* CuTi5Sb3 (space group P63/mcm, No. 193), (10-11) surface plane, top layer half a layer of Ti2Cu, then Sb: r2SCAN work function φ 3.8 eV
* trinickel phosphide (space group Cmcm, No. 63), (001) surface plane, top layer Ni, then NiP: r2SCAN work function φ 4.1 eV
* InY3O (space group Pm-3m, No. 221), (111) surface plane, top layer O, then Y3In: r2SCAN work function φ 4.0 eV
* Ga2Fe6B (space group P-62m, No. 189), (11-20) surface plane, top layer Fe, then 2 Fe: r2SCAN work function φ 4.5 eV
* Pt3In7 (space group Im-3m), (100) surface, ending in Pt4In4 over PtIn4: r2SCAN work function φ 4.4 eV
* InHgCuTe3 (space group Cm, No. 8), (100) surface plane, top layer HgTe, then CuTe: r2SCAN+rVV10 work function φ 5.2 eV
* In3CoY8 (space group P63mc, No. 186), (0001) surface plane, top layer 3 Y, then 3 In: r2SCAN work function φ 3.3 eV
* Pb3NiEr5 (space group P63/mcm, No. 193), (0001) surface plane, top layer Er3Pb3, then Er2Ni: r2SCAN work function φ 3.9 eV
* V2NiS4 (space group C2/m, No. 12), (40-1) surface plane, top layer half a layer of NiS2, then V: r2SCAN work function φ 4.9 eV
* Cu2MgSnTe4 (space group P-42m), (110) surface, ending in MgSnTe2 over Cu2Te2: r2SCAN+rVV10 work function φ 5.0 eV
* Pt2CaGe2 (space group P4/nmm, No. 129), (101) surface plane, top layer PtGe, then PtGe and PtGe: r2SCAN work function φ 4.8 eV
* Al2Fe3Cr (space group Cmmm, No. 65), (021) surface plane, top layer half a layer of Al, then Fe: r2SCAN work function φ 4.5 eV
* AgCu2PSe4 (space group I-42m), (110) surface, ending in Se over 2 Cu: r2SCAN work function φ 5.6 eV
* Rh4Sc5Si10 (space group P4/mbm, No. 127), (110) surface plane, top layer 2 Si, then 2 Sc: r2SCAN work function φ 4.5 eV
* BaIrZnGa2 (space group P4/mmm), (100) surface, ending in half a plane of BaGa over IrZnGa: r2SCAN work function φ 2.5 eV
* Ni2ZrSi2 (space group I4/mmm, No. 139), (001) surface plane, top layer half a layer of Zr, then Si: r2SCAN work function φ 3.4 eV
* dichromium boride (space group I4/mcm, No. 140), (110) surface plane, top layer Cr, then 2 B: r2SCAN work function φ 3.7 eV [measured: Cr2B (phase not stated): work function = 2.58 eV (298 K)]
* MAB phase manganese aluminum boride, (110) surface plane, top layer half a layer of Al, then B: r2SCAN work function φ 4.7 eV
* vasilite (Pd16S7), (100) surface plane, top layer S (out of 3 S), then 2 Pd: r2SCAN work function φ 5.0 eV
* Ni3Sc2Si (space group P63/mmc, No. 194), (10-10) surface plane, top layer Sc2Ni, then 2 Ni: r2SCAN work function φ 3.6 eV
* SnCu2SeS2 (space group Cmc21, No. 36), (001) surface plane, top layer 2 Cu, then Sn: r2SCAN work function φ 4.5 eV
* SnNiTe (space group Pmn21, No. 31), (001) surface plane, top layer Ni, then Sn: r2SCAN work function φ 4.2 eV
* RuRh4Al5 (space group P4/mmm), (100) surface, ending in Al (out of 5 Al) over RuRh4: r2SCAN work function φ 4.2 eV
* Ga3OsTb (space group Pm-3m, No. 221), (111) surface plane, top layer 3 Tb, then 3 Ga: r2SCAN work function φ 2.7 eV
* Mo3W (space group P4/mmm, No. 123), (110) surface plane, top layer Mo3W, then Mo3W: r2SCAN work function φ 4.6 eV
* CrB-type tantalum monoboride, (110) surface plane, top layer B, then B: r2SCAN work function φ 5.4 eV [measured: TaB (Cmcm): work function = 2.9 eV]
* gadolinium dodecaboride (space group Fm-3m, No. 225), (111) surface plane, top layer 6 B, then 3 B: r2SCAN work function φ 6.2 eV
* GdTl3 (space group Pm-3m), (111) surface, ending in GdTl3 over GdTl3: r2SCAN work function φ 3.8 eV
* Co3Mn4 (space group R-3, No. 148), (11-20) surface plane, top layer MnCo, then Co: r2SCAN work function φ 4.2 eV
* SrGa4 (space group I4/mmm), (001) surface, ending in half a plane of Sr over Ga: r2SCAN work function φ 3.0 eV
* Zr4CN3 (space group Pm-3m, No. 221), (110) surface plane, top layer half a layer of Zr2N2, then Zr2CN: r2SCAN work function φ 2.3 eV
* Fe2CaSi2 (space group I4/mmm, No. 139), (101) surface plane, top layer half a layer of Ca, then Fe: r2SCAN work function φ 2.7 eV